Relaxed structures from a DFT study of Zn on Ge's site at the perfect screw dislocation in Ge (Fd-3m)

They can include metastable forms and reference structures, such as a clean host or a free molecule. Learned potentials proposed many of the starting structures, and made any amorphous part.

The defect in the dipole's cell (Ge575Zn), relaxed in r2SCAN:
576
Lattice="21.2816 -19.7002 2.0054 20.7081 19.7002 -2.014 0 0 16.0607" pbc="T T T"
Ge 30.176 10.245 -0.998
Ge 27.839 9.477 -0.774
Ge 13.867 6.91 -0.67
Ge 13.872 9.373 -0.739
Ge 25.525 6.193 -0.565
Ge 16.187 10.217 -0.6
Ge 23.177 10.289 -0.573
Ge 16.185 12.686 -0.57
Ge 25.489 13.592 -0.609
Ge 18.555 6.144 -0.499
Ge 20.87 6.986 -0.486
Ge 20.858 9.447 -0.534
Ge 23.167 12.752 -0.522
Ge 18.501 13.52 -0.488
Ge 18.587 3.683 -0.348
Ge 18.473 15.983 -0.347
Ge 20.781 16.829 -0.32
Ge 20.72 19.286 -0.056
Ge 14.191 -0.473 0.049
Ge 16.448 0.38 -0.035
Ge 40.816 0.398 -0.008
Ge 5.842 0.472 0.085
Ge 30.061 0.538 0.278
Ge 25.754 -3.665 0.406
Ge 14.117 -2.94 0.377
Ge 5.715 2.921 0.374
Ge 36.064 3.577 0.429
Ge 28.073 -2.822 0.549
Ge 33.765 2.66 0.566
Ge 8.047 3.673 0.629
Ge 11.837 -3.876 0.671
Ge 8.047 6.153 0.729
Ge 11.828 -6.299 0.752
Ge 30.461 -6.971 0.855
Ge 31.357 6.957 0.887
Ge 10.362 9.427 1
Ge 31.361 9.423 0.958
Ge 9.474 -6.991 1.087
Ge 10.361 6.957 1.083
Ge 32.771 -6.159 1.203
Ge 29 6.272 1.217
Ge 12.697 10.207 1.221
Ge 32.796 -3.674 1.293
Ge 28.994 3.852 1.297
Ge 26.68 10.289 1.285
Ge 26.675 12.758 1.345
Ge 7.065 -2.775 1.44
Ge 12.753 2.801 1.399
Ge 15.051 6.112 1.387
Ge 17.362 9.412 1.425
Ge 24.351 9.472 1.417
Ge 15.004 13.525 1.411
Ge 35.098 -2.844 1.487
Ge 15.071 3.646 1.544
Ge 22.044 6.17 1.53
Ge 17.37 6.947 1.481
Ge 24.36 7.012 1.453
Ge 19.68 10.25 1.472
Ge 19.668 12.711 1.514
Ge 21.983 13.551 1.51
Ge 4.749 -3.64 1.56
Ge 26.712 2.916 1.586
Ge 10.756 -0.568 1.676
Ge 19.762 2.86 1.696
Ge 22.07 3.708 1.673
Ge 21.95 16.01 1.657
Zn 34.969 -0.428 1.935
Ge 26.634 0.452 1.914
Ge 17.541 -0.452 2.034
Ge 24.377 -0.4 1.993
Ge 37.251 0.34 2.003
Ge 2.294 0.44 1.987
Ge 12.972 0.37 1.964
Ge 19.842 0.403 1.98
Ge 6.976 -0.339 2.116
Ge 20.039 -16.845 2.284
Ge 22.343 -15.987 2.299
Ge 22.238 -3.7 2.302
Ge 17.597 -2.912 2.28
Ge 24.544 -2.848 2.344
Ge 22.323 -13.526 2.437
Ge 19.955 -7.005 2.442
Ge 22.27 -6.16 2.449
Ge 15.289 -3.756 2.387
Ge 37.28 2.797 2.381
Ge 4.545 3.741 2.388
Ge 17.65 -12.782 2.487
Ge 24.637 -12.685 2.511
Ge 17.647 -10.314 2.537
Ge 24.637 -10.223 2.544
Ge 19.965 -9.468 2.489
Ge 15.303 -6.217 2.529
Ge 15.332 -13.638 2.589
Ge 26.961 -6.918 2.614
Ge 10.626 -2.895 2.617
Ge 12.987 -9.505 2.743
Ge 26.953 -9.378 2.681
Ge 12.99 -7.051 2.747
Ge 29.331 -3.643 2.682
Ge 32.563 3.62 2.681
Ge 29.299 -6.119 2.801
Ge 9.201 3.008 2.762
Ge 32.547 6.095 2.817
Ge 30.109 0.588 2.931
Ge 9.105 0.598 3.048
Ge 30.178 10.26 3.022
Ge 33.98 -7.033 3.211
Ge 8.301 -6.133 3.165
Ge 30.203 2.998 3.217
Ge 11.55 6.119 3.161
Ge 8.315 -3.657 3.284
Ge 31.644 -2.855 3.327
Ge 11.553 3.645 3.31
Ge 27.849 7.016 3.288
Ge 13.864 9.407 3.28
Ge 27.846 9.477 3.272
Ge 13.873 6.938 3.351
Ge 16.186 10.23 3.409
Ge 23.174 10.279 3.439
Ge 16.176 12.699 3.435
Ge 25.485 13.579 3.393
Ge 36.26 -3.692 3.521
Ge 18.547 6.136 3.513
Ge 25.526 6.198 3.458
Ge 20.864 6.978 3.525
Ge 20.855 9.44 3.477
Ge 23.166 12.741 3.489
Ge 18.493 13.529 3.526
Ge 3.546 -2.835 3.63
Ge 16.264 2.821 3.611
Ge 25.545 3.74 3.588
Ge 38.58 -2.884 3.675
Ge 23.239 2.892 3.703
Ge 18.576 3.672 3.663
Ge 18.464 15.992 3.665
Ge 20.774 16.833 3.699
Ge 38.557 -0.414 3.921
Ge 27.977 -0.344 3.862
Ge 3.382 -0.39 3.985
Ge 21.005 -0.421 4.019
Ge 16.309 0.371 3.988
Ge 23.288 0.437 3.987
Ge 33.986 0.438 3.978
Ge 40.855 0.406 4.002
Ge 20.711 19.287 3.994
Ge 13.99 -0.489 4.099
Ge 5.64 0.46 4.067
Ge 23.523 -16.806 4.278
Ge 18.862 -16.022 4.327
Ge 18.766 -3.731 4.304
Ge 21.072 -2.878 4.278
Ge 31.791 -0.531 4.31
Ge 18.792 -6.192 4.444
Ge 25.75 -3.641 4.416
Ge 14.114 -2.94 4.391
Ge 5.714 2.923 4.392
Ge 36.056 3.638 4.431
Ge 18.843 -13.562 4.472
Ge 25.81 -13.501 4.521
Ge 21.156 -12.716 4.456
Ge 21.147 -10.256 4.498
Ge 23.465 -9.415 4.537
Ge 16.478 -7.032 4.524
Ge 23.457 -6.952 4.482
Ge 28.067 -2.781 4.527
Ge 14.165 -12.799 4.637
Ge 16.481 -9.496 4.56
Ge 25.777 -6.108 4.575
Ge 11.781 -3.691 4.647
Ge 33.729 2.802 4.635
Ge 28.13 -12.684 4.693
Ge 14.166 -10.339 4.702
Ge 28.132 -10.226 4.704
Ge 7.992 3.861 4.684
Ge 11.784 -6.172 4.754
Ge 8.003 6.281 4.76
Ge 30.471 -6.978 4.878
Ge 31.36 6.945 4.893
Ge 30.46 -9.44 4.956
Ge 10.366 9.433 5.016
Ge 31.358 9.412 4.967
Ge 9.468 -6.971 5.113
Ge 10.357 6.971 5.092
Ge 32.822 -6.277 5.206
Ge 29.044 6.146 5.246
Ge 32.836 -3.852 5.278
Ge 29.046 3.666 5.345
Ge 12.694 10.218 5.265
Ge 26.662 10.313 5.298
Ge 7.076 -2.817 5.421
Ge 12.764 2.762 5.446
Ge 15.05 6.096 5.399
Ge 17.361 9.411 5.434
Ge 24.346 9.471 5.433
Ge 26.659 12.769 5.364
Ge 15.012 13.501 5.441
Ge 22.036 6.173 5.543
Ge 17.368 6.943 5.493
Ge 24.351 7.011 5.469
Ge 19.681 10.248 5.483
Ge 19.672 12.712 5.524
Ge 21.991 13.554 5.52
Ge 4.757 -3.661 5.561
Ge 35.109 -2.896 5.557
Ge 26.713 2.918 5.602
Ge 15.079 3.625 5.563
Ge 9.073 0.552 5.691
Ge 19.755 2.861 5.706
Ge 22.061 3.713 5.684
Ge 21.96 16.014 5.666
Ge 35.152 -0.425 5.921
Ge 26.834 0.469 5.887
Ge 17.537 -0.456 6
Ge 6.858 -0.388 5.98
Ge 24.514 -0.39 5.999
Ge 19.819 0.403 5.968
Ge 37.432 0.374 5.997
Ge 12.854 0.325 6.128
Ge 2.3 0.439 6.062
Ge 20.055 -16.838 6.29
Ge 22.358 -15.991 6.312
Ge 22.251 -3.688 6.321
Ge 17.588 -2.913 6.286
Ge 15.284 -3.761 6.404
Ge 24.564 -2.837 6.368
Ge 37.275 2.82 6.367
Ge 4.544 3.742 6.403
Ge 22.333 -13.531 6.451
Ge 17.66 -12.757 6.502
Ge 24.646 -12.689 6.527
Ge 19.972 -9.454 6.506
Ge 19.963 -6.993 6.462
Ge 15.302 -6.222 6.535
Ge 22.28 -6.149 6.467
Ge 15.343 -13.6 6.611
Ge 17.655 -10.296 6.554
Ge 24.637 -10.231 6.559
Ge 26.953 -6.95 6.622
Ge 9.202 2.876 6.63
Ge 12.981 -9.503 6.728
Ge 26.961 -9.415 6.689
Ge 12.981 -7.041 6.711
Ge 29.274 -3.66 6.664
Ge 32.499 3.658 6.734
Ge 29.276 -6.13 6.81
Ge 10.629 -3.023 6.779
Ge 31.7 -0.609 6.943
Ge 32.522 6.124 6.854
Ge 30.175 10.248 7.033
Ge 10.725 -0.613 7.063
Ge 8.281 -6.129 7.19
Ge 31.625 -3.02 7.21
Ge 11.53 6.111 7.169
Ge 33.976 -7.023 7.277
Ge 8.277 -3.659 7.332
Ge 11.512 3.637 7.293
Ge 27.838 7.027 7.252
Ge 13.872 9.369 7.29
Ge 27.839 9.478 7.257
Ge 30.192 2.882 7.384
Ge 13.867 6.908 7.359
Ge 16.188 10.213 7.426
Ge 25.49 13.59 7.42
Ge 18.555 6.144 7.528
Ge 25.524 6.193 7.466
Ge 20.87 6.986 7.543
Ge 20.858 9.447 7.494
Ge 23.177 10.287 7.456
Ge 16.186 12.676 7.453
Ge 23.168 12.75 7.507
Ge 18.501 13.515 7.541
Ge 36.274 -3.736 7.564
Ge 3.568 -2.839 7.634
Ge 16.282 2.829 7.637
Ge 25.539 3.736 7.607
Ge 38.58 -2.901 7.703
Ge 23.23 2.893 7.71
Ge 18.587 3.683 7.681
Ge 18.476 15.976 7.682
Ge 20.782 16.826 7.709
Ge 33.832 0.319 7.891
Ge 3.527 -0.391 8.011
Ge 20.982 -0.42 8.007
Ge 27.847 -0.389 8.024
Ge 38.525 -0.446 8
Ge 16.449 0.38 7.995
Ge 23.284 0.435 7.953
Ge 40.811 0.405 8.031
Ge 20.714 19.281 7.977
Ge 14.192 -0.474 8.078
Ge 5.845 0.471 8.118
Ge 23.52 -16.803 8.306
Ge 18.87 -16.023 8.331
Ge 18.758 -3.725 8.316
Ge 21.064 -2.875 8.289
Ge 30.059 0.555 8.316
Ge 25.753 -3.663 8.436
Ge 14.117 -2.94 8.407
Ge 5.716 2.92 8.406
Ge 36.067 3.617 8.436
Ge 18.844 -13.565 8.481
Ge 25.813 -13.5 8.546
Ge 21.156 -12.72 8.466
Ge 21.147 -10.261 8.511
Ge 16.469 -7.029 8.541
Ge 23.455 -6.96 8.498
Ge 18.784 -6.187 8.458
Ge 16.475 -9.491 8.577
Ge 23.463 -9.42 8.55
Ge 25.774 -6.125 8.588
Ge 28.072 -2.819 8.576
Ge 33.75 2.753 8.571
Ge 14.15 -12.778 8.656
Ge 14.15 -10.309 8.717
Ge 11.838 -3.877 8.7
Ge 8.048 3.672 8.659
Ge 28.125 -12.664 8.76
Ge 28.128 -10.211 8.751
Ge 11.829 -6.299 8.783
Ge 8.046 6.151 8.76
Ge 30.464 -6.969 8.888
Ge 31.351 6.974 8.926
Ge 30.464 -9.436 8.972
Ge 10.36 9.422 9.031
Ge 31.359 9.433 8.994
Ge 9.475 -6.99 9.118
Ge 10.361 6.954 9.113
Ge 32.78 -6.172 9.24
Ge 32.776 -3.695 9.335
Ge 28.986 3.858 9.331
Ge 28.997 6.278 9.25
Ge 12.696 10.195 9.252
Ge 26.68 10.289 9.316
Ge 12.753 2.8 9.43
Ge 15.051 6.111 9.416
Ge 24.351 9.473 9.447
Ge 26.675 12.757 9.376
Ge 15.014 13.483 9.45
Ge 7.067 -2.777 9.469
Ge 17.371 6.945 9.509
Ge 24.36 7.012 9.484
Ge 17.364 9.406 9.451
Ge 19.68 10.248 9.5
Ge 19.67 12.708 9.544
Ge 21.984 13.549 9.538
Ge 4.751 -3.642 9.589
Ge 35.107 -2.937 9.587
Ge 26.708 2.918 9.619
Ge 15.071 3.646 9.574
Ge 22.043 6.171 9.56
Ge 10.759 -0.569 9.706
Ge 19.762 2.862 9.726
Ge 22.069 3.71 9.703
Ge 21.951 16.007 9.686
Ge 34.977 -0.492 9.908
Ge 26.632 0.454 9.941
Ge 24.375 -0.399 10.022
Ge 2.29 0.439 10.018
Ge 12.974 0.37 9.994
Ge 19.843 0.405 10.01
Ge 37.298 0.368 10.019
Ge 17.542 -0.451 10.065
Ge 6.982 -0.341 10.146
Ge 20.04 -16.839 10.309
Ge 22.345 -15.985 10.329
Ge 22.237 -3.699 10.332
Ge 17.597 -2.91 10.31
Ge 15.29 -3.755 10.417
Ge 24.542 -2.845 10.373
Ge 37.251 2.817 10.396
Ge 4.543 3.74 10.419
Ge 22.322 -13.526 10.467
Ge 17.655 -12.77 10.513
Ge 24.636 -12.685 10.542
Ge 19.966 -9.463 10.518
Ge 19.957 -7.002 10.473
Ge 22.27 -6.157 10.479
Ge 15.335 -13.614 10.611
Ge 17.65 -10.307 10.566
Ge 24.635 -10.225 10.575
Ge 26.956 -6.924 10.645
Ge 15.303 -6.214 10.56
Ge 10.627 -2.897 10.647
Ge 26.951 -9.381 10.712
Ge 29.31 -3.656 10.711
Ge 32.55 3.63 10.705
Ge 12.987 -9.5 10.775
Ge 12.991 -7.048 10.778
Ge 29.293 -6.128 10.833
Ge 9.202 3.008 10.792
Ge 32.547 6.101 10.849
Ge 30.093 0.593 10.941
Ge 9.109 0.598 11.078
Ge 30.178 10.261 11.059
Ge 33.981 -7.051 11.249
Ge 8.302 -6.134 11.197
Ge 11.55 6.117 11.192
Ge 8.316 -3.658 11.314
Ge 30.196 2.999 11.25
Ge 11.554 3.644 11.341
Ge 27.847 7.019 11.321
Ge 13.865 9.402 11.313
Ge 27.845 9.479 11.305
Ge 31.624 -2.906 11.363
Ge 13.873 6.934 11.382
Ge 16.191 10.213 11.442
Ge 25.485 13.579 11.423
Ge 18.547 6.137 11.544
Ge 25.525 6.2 11.49
Ge 20.855 9.441 11.508
Ge 23.174 10.28 11.47
Ge 16.185 12.672 11.469
Ge 23.165 12.741 11.52
Ge 36.281 -3.76 11.591
Ge 16.264 2.822 11.642
Ge 25.544 3.742 11.621
Ge 20.864 6.979 11.555
Ge 18.497 13.521 11.558
Ge 38.586 -2.911 11.712
Ge 3.548 -2.836 11.657
Ge 23.238 2.894 11.735
Ge 18.576 3.674 11.694
Ge 18.47 15.982 11.706
Ge 20.777 16.829 11.728
Ge 27.971 -0.344 11.892
Ge 38.523 -0.454 11.981
Ge 3.385 -0.392 12.011
Ge 21.006 -0.42 12.049
Ge 16.31 0.372 12.019
Ge 23.288 0.439 12.018
Ge 33.961 0.351 12.042
Ge 40.829 0.397 12.024
Ge 20.705 19.283 12.016
Ge 13.991 -0.488 12.13
Ge 5.642 0.459 12.094
Ge 23.52 -16.808 12.31
Ge 18.767 -3.731 12.335
Ge 21.072 -2.877 12.308
Ge 31.737 -0.583 12.294
Ge 18.857 -16.034 12.353
Ge 25.744 -3.642 12.445
Ge 14.114 -2.939 12.422
Ge 5.713 2.922 12.422
Ge 18.832 -13.572 12.5
Ge 21.148 -12.724 12.486
Ge 21.142 -10.262 12.528
Ge 23.454 -6.956 12.512
Ge 18.792 -6.191 12.474
Ge 36.064 3.627 12.473
Ge 25.808 -13.503 12.552
Ge 16.481 -9.494 12.59
Ge 23.46 -9.419 12.567
Ge 16.478 -7.032 12.555
Ge 25.773 -6.111 12.605
Ge 28.06 -2.782 12.56
Ge 33.747 2.778 12.62
Ge 14.166 -12.796 12.667
Ge 28.128 -12.687 12.723
Ge 14.167 -10.338 12.733
Ge 28.129 -10.23 12.736
Ge 11.782 -3.691 12.678
Ge 7.992 3.859 12.714
Ge 11.784 -6.173 12.786
Ge 8.002 6.28 12.79
Ge 30.464 -6.985 12.911
Ge 31.365 6.932 12.929
Ge 30.457 -9.446 12.986
Ge 10.364 9.432 13.047
Ge 31.361 9.405 13.002
Ge 9.469 -6.97 13.147
Ge 10.356 6.969 13.122
Ge 32.818 -6.293 13.24
Ge 32.831 -3.871 13.32
Ge 29.043 6.145 13.278
Ge 12.693 10.214 13.295
Ge 26.661 10.315 13.33
Ge 7.077 -2.817 13.45
Ge 29.05 3.667 13.383
Ge 15.05 6.097 13.431
Ge 26.658 12.771 13.396
Ge 12.764 2.762 13.477
Ge 17.37 6.942 13.528
Ge 24.35 7.012 13.501
Ge 17.363 9.409 13.47
Ge 24.345 9.473 13.465
Ge 19.683 10.248 13.516
Ge 15.018 13.478 13.466
Ge 4.757 -3.66 13.591
Ge 35.119 -2.949 13.599
Ge 26.715 2.917 13.634
Ge 15.08 3.626 13.595
Ge 22.035 6.174 13.575
Ge 19.673 12.711 13.558
Ge 21.991 13.554 13.552
Ge 9.073 0.551 13.721
Ge 19.754 2.862 13.737
Ge 22.061 3.714 13.715
Ge 21.961 16.016 13.698
Ge 26.833 0.468 13.921
Ge 17.537 -0.456 14.03
Ge 35.155 -0.489 13.974
Ge 6.858 -0.387 14.01
Ge 24.514 -0.391 14.03
Ge 19.819 0.404 13.999
Ge 37.423 0.35 14.06
Ge 2.296 0.436 14.082
Ge 12.854 0.325 14.159
Ge 20.041 -16.848 14.323
Ge 22.347 -15.998 14.341
Ge 17.588 -2.913 14.316
Ge 15.284 -3.761 14.435
Ge 22.25 -3.689 14.351
Ge 24.563 -2.838 14.4
Ge 37.269 2.799 14.412
Ge 4.54 3.739 14.431
Ge 22.325 -13.538 14.481
Ge 17.656 -12.765 14.534
Ge 19.969 -9.457 14.537
Ge 19.962 -6.996 14.492
Ge 22.278 -6.15 14.497
Ge 15.338 -13.609 14.641
Ge 24.64 -12.694 14.556
Ge 17.652 -10.302 14.584
Ge 24.632 -10.236 14.589
Ge 15.302 -6.223 14.566
Ge 26.956 -9.42 14.72
Ge 12.981 -7.043 14.744
Ge 26.947 -6.955 14.652
Ge 29.264 -3.667 14.691
Ge 9.202 2.877 14.661
Ge 12.982 -9.508 14.761
Ge 29.268 -6.137 14.841
Ge 10.628 -3.023 14.81
Ge 32.531 3.589 14.772
Ge 31.69 -0.606 14.914
Ge 32.532 6.081 14.88
Ge 10.725 -0.612 15.094
Ge 8.28 -6.128 15.222
Ge 31.607 -3.021 15.235
Ge 11.53 6.114 15.2
Ge 33.974 -7.025 15.312
Ge 11.513 3.638 15.324
Ge 27.839 7.026 15.283
Ge 8.276 -3.657 15.364
Ge 30.202 2.866 15.413
Ge 36.275 -3.767 15.617
Ge 25.54 3.735 15.638
Ge 38.577 -2.898 15.733
Ge 3.568 -2.839 15.664
Ge 16.282 2.829 15.668
Ge 23.231 2.892 15.74
Ge 33.791 0.16 15.937
Ge 3.524 -0.39 16.037
Ge 20.982 -0.421 16.038
Ge 23.284 0.433 15.984
Ge 27.846 -0.393 16.057
Ge 38.534 -0.442 16.071
Ge 23.515 -16.807 16.335
Ge 18.758 -3.727 16.346
Ge 21.064 -2.877 16.319
Ge 18.863 -16.035 16.369
Ge 18.838 -13.574 16.514
Ge 21.151 -12.726 16.497
Ge 21.144 -10.266 16.542
Ge 23.453 -6.962 16.529
Ge 18.782 -6.19 16.488
Ge 25.81 -13.502 16.575
Ge 16.474 -9.498 16.607
Ge 23.46 -9.423 16.581
Ge 16.467 -7.034 16.571
Ge 25.773 -6.127 16.619
Ge 14.149 -12.796 16.691
Ge 14.149 -10.321 16.749
Ge 28.122 -12.666 16.789
Ge 28.126 -10.213 16.78
Ge 30.46 -9.439 17.003
